DFT results

1. a-InGaZnO4 (cooling rate 270 K/ps), Zn atom (bonded to 4 O at 1.95 to 2.07 Å), defect-free, melt-quenched sample 5: LAK on r²SCAN geometries (remark: such values missed their lab check; a learned potential made the glass) quadrupole coupling C_Q of ⁶⁷Zn 21.3 MHz